First-principles data

* unpassivated silicon (100) in the p(2×2) tilted-dimer structure, surface Si atom (bonded to 3 Si, and to Ta of the adsorbate; 0.2 Å below the adsorbate-free surface's top heavy atom) beside intact adsorbed Ta(NtBu)(NEt2)3, coverage 0.42 × 10¹⁴ cm⁻²: r²SCAN+rVV10 (remark: at best metastable, as a reacted form is lower) shortest bond length Si-Si 2.33 Å, longest bond length Si-Si 2.37 Å, bond length Si-Ta (to the adsorbate) 2.92 Å
* α-cristobalite SiO2(101) with 4.9 NH2 per nm² and adsorbed BCl3, molecularly adsorbed at 0.61 per nm²: rev-vdW-DF2//r²SCAN+rVV10 (remark: not checked against measurements; the surface is metastable, as it has a lower form) adsorption energy (negative if bound) -1.51 eV
* SiO2/4H-SiC structure (polar faces) after nitridation, O vacancy with added 2 H (charge +2; 1.3 Å into the amorphous SiO2 from the interface at the Si face (0001) of 4H-SiC; nearest its centre are Si at 1.4 Å, H at 1.6 Å and O at 1.7 Å) in a stack: PBEsol on HSE06 geometries (remark: atoms' shifts narrowly missed their lab check; one small model of the interface) initial-state Si 2p binding-energy shift caused by the defect (one atom 1.4 Å from the defect's centre) 0.13 eV, initial-state O 1s binding-energy shift caused by the defect (one atom 1.7 Å from the defect's centre) 0.68 eV, initial-state O 1s binding-energy shift caused by the defect (one atom 1.8 Å from the defect's centre) 0.35 eV, initial-state N 1s binding-energy shift caused by the defect (one atom 2.0 Å from the defect's centre) 0.62 eV, initial-state Si 2p binding-energy shift caused by the defect (one atom 2.5 Å from the defect's centre) 0.42 eV, initial-state Si 2p binding-energy shift caused by the defect (one atom 2.8 Å from the defect's centre) 0.72 eV
* amorphous mixed oxide of indium, gallium and zinc in the atomic proportions 5:1:6, O atom (of a hydroxyl; neighbours Zn at 2.07 Å (which has 4 O), In at 2.22 Å (6 O), In at 2.35 Å (6 O); H at 1.016 Å; 1.02 Å from the defect) at interstitial H (charge -1; as a hydroxyl; nearest metals Zn at 2.2 Å, Zn at 2.4 Å, In at 2.5 Å, Zn at 2.7 Å and In at 2.7 Å): HSE06 ΔSCF on r²SCAN geometries (remark: a learned potential made the glass; it may ionize in a larger cell; metals trap two of the electrons, and in HSE06 such forms are almost never as stable as charge +1; without the cell's charged background, about 0.2 eV higher per unit of positive charge) core-level O 1s binding-energy shift (relative to its element's mean in the defect-free film) 1.11 eV
* a single F adatom on Mo(211): RPBE (remark: the same calculation in r2SCAN+rVV10 missed its lab check on barriers) hopping diffusion barrier in the easiest direction 0.284 eV, hopping diffusion barrier in the second easiest direction 1.118 eV
* amorphous InGaZnO4 (cooled at 3 K/ps), O atom (neighbours Ga at 1.96 Å (which has 5 O), Zn at 2.04 Å (4 O), In at 2.09 Å (5 O), In at 2.47 Å (6 O)), defect-free, quenched sample 6, 1 eV broadening, energy scale calibrated to ZnO's measured peak: r²SCAN with a full core hole (remark: such values missed their lab check; a learned potential made the glass) onset of the O K-edge absorption (where the cross-section reaches 0.25 Mb) 531.76 eV, centroid of the O K-edge absorption (over 528 to 548 eV) 538.50 eV, peak energy of the O K-edge absorption (1st of 2 peaks) 534.1 eV, peak energy of the O K-edge absorption (2nd of 2 peaks) 537.4 eV
* substitutional S on a Cu site at the metastable Al-terminated θ-CuAl2(001)/Ta-terminated WC-type TaN(0001) coincidence interface, solute replacing Cu, d = 2.2 Å from the interface plane, solute density 1/1.08 nm⁻², coincidence cell 3:15, twist 15°, ε(TaN) = 0.1%, -3.7%: r²SCAN (remark: not checked against measurements; an idealized interface, with no sites tried inside the TaN; the clean interface may be only metastable; the solute relaxes over 1 Å off that site) segregation energy from its most stable form, off the lattice sites beside an empty Cu site, in bulk CuAl2 (negative if bound) -1.26 eV
* lone Co adatom on 1.5% biaxially compressed Ti(0001): GGA-PBEsol (remark: the same calculation in r2SCAN+rVV10 missed its lab check on metal adatoms; the program warned about an electronic state; functionals disagree on its spin) adsorption energy from the free atom (negative if bound) -5.811 eV
* TaSi2 (tantalum disilicide) (P6_222, No. 180), O interstitial migration, fastest diffusion direction, in the (001) plane, p(H2O) = p(H2) = 1 bar, assuming a dilute solution and no compound formation: RPBE + harmonic transition-state theory on rescaled r²SCAN geometries and vibrations (remark: not checked against measurements; reaching this path from the most stable site may cost more) log10 of the permeability in atoms/(m s) (100 °C) -20.8, log10 of the permeability in atoms/(m s) (400 °C) -2.5, log10 of the permeability in atoms/(m s) (800 °C) 6.2
* non-crystalline Ga-Zn oxide of metal composition Ga:Zn = 5:1, Ga atom (bonded to 4 O; 3.14 Å from the defect) at an O vacancy with one H 2.0 Å away (charge -1; as H on metal; the missing O was bonded to 3 Ga; the metals nearest to the vacant site are Ga at 1.2 Å, Ga at 1.5 Å, Ga at 2.9 Å, Ga at 3.3 Å and Ga at 3.5 Å): LAK on r²SCAN geometries (remark: such values missed their lab check; a learned potential made the glass; metals trap two of the electrons; includes a lasting rearrangement of the glass; the sign means little, as η is near 1) quadrupole coupling C_Q of ⁷¹Ga 15.8 MHz
* vacancy-compensated La-doped ZrO2 (monoclinic, P21/c) with 6.25% La on cation sites and 1.56% vacancies on O sites, lattice-matched to the polar phase's (001) plane under +3% biaxial strain, own minimum-energy orientation, cation disorder from a single Zr30La2O63 SQS: GGA-PBEsol (remark: not checked against measurements) energy relative to the polar Pca21 film -81.7 meV per formula unit
* 3C-carborundum, Ru_Si, 3C, charge state +1, spin-1/2, near-D2d point group: r²SCAN on HSE06 geometries net spin on all the C atoms 0.20 electrons, net spin on all the Ru atoms 0.65 electrons, net spin on all the Si atoms 0.15 electrons
* fluorinated β-phase Ga2O3(010) with 11.6 F per square nanometre, ligand transfer F* + CH3COCl → Cl* + CH3COF, which hands Cl to a top Ga atom (originally bonded to 3 F and 2 O), A = 1.37 nm² per surface cell: RPBE//r²SCAN+rVV10 (remark: r2SCAN+rVV10 missed its lab check on barriers; a lower path may exist; the barrier may be largely the molecule's release from another site; the saddle covers only part of the step; the surface is metastable, as it has a lower form) activation barrier (from the adsorbed state) 0.31 eV, transition-state energy (relative to the separated reactants) 0.17 eV
* As vacancy near the heterointerface of In0.5Al0.5As grown pseudomorphically on In0.5Ga0.5As(001), 2.2 Å from interface 1 on the In0.5Al0.5As side, at a site with 2 Al and 2 In nearest neighbours: HSE (remark: one site in one model; one charge is only metastable; the defect moves or rebonds away from this site; not converged with the cell's size; this method missed its lab check) transition level above valence band of In0.5Ga0.5As (-1/-3) 1.19 eV, transition level below conduction band of In0.5Ga0.5As (-1/-3) -0.68 eV, transition level above valence band of In0.5Al0.5As (-1/-3) 1.41 eV, transition level below conduction band of In0.5Al0.5As (-1/-3) -0.08 eV
* Nb (niobium metal) (Im-3m, No. 229), substitutional Ag (Nb site) at the mixed-character 1/2⟨111⟩ dislocation with 71° between line and Burgers vector, b = 1/2⟨111⟩, line direction ⟨111⟩, slip plane (110), defect spacing of 8.5 Å along the line: RPBE on PBEsol geometries (remark: the same calculation in r2SCAN missed its lab check in other metals; only the best place tried, as it's hardly bound or is repelled) binding energy to the dislocation (positive if they attract) 0.01 eV
* interstitial O near the interface of amorphous SiO2 on amorphous InGaZnO4 (model 2), a-SiO2, 0.4 Å from interface 2, 2 O (q = +2) or 1 Si + 2 Zn (q = -2) neighbors, EF at a-InGaZnO4 VBM, chemical potential from the O2 molecule: HISS (remark: one site in one model; not checked against measurements) formation energy (charge +2) -2.03 eV, formation energy (charge +1) -0.29 eV, formation energy (charge 0) 1.44 eV